DFT results

TaRhNiCu (I-4m2, No. 119)
functional: PBEsol
remark: without LO-TO splitting
highest zone-center phonon: 234 cm-1

TiRh2Al3 (P4/mmm, No. 123)
functional: HSE06
remark: without LO-TO splitting
highest zone-center phonon: 400 cm-1

NiAg3 (P4/mmm)
functional: PET-OMat-S (machine-learned potential)
remark: without LO-TO splitting
highest zone-center phonon: 204 cm-1

Ta2C (tantalum hemicarbide) (P-31m, No. 162)
functional: PBEsol
remark: without LO-TO splitting
highest zone-center phonon: 698 cm-1

CdZn2SeTe2 (P3m1, No. 156)
functional: PET-OMat-S+D3(BJ) (machine-learned potential)
remark: without LO-TO splitting
highest zone-center phonon: 198 cm-1

Ti2ZnN MAX phase, ε_[1-100] = +1.2%, uniaxial
functional: PBEsol
remark: without LO-TO splitting
highest zone-center phonon: 634 cm-1

NiPtAg2O4 (P2/m, No. 10)
functional: PET-OMat-S (machine-learned potential)
remark: without LO-TO splitting
highest zone-center phonon: 611 cm-1

FeSi2 (iron disilicide) (P4/mmm, No. 123), -1.6% equibiaxial strain in (001)
functional: LDA
remark: without LO-TO splitting
highest zone-center phonon: 560 cm-1